First-principles data

With DFT (r2SCAN), we obtain for Al8C2S7O in Cm (+1.5% biaxial strain in the (010) plane, other dimensions held) a calculated band gap of 2.50 eV.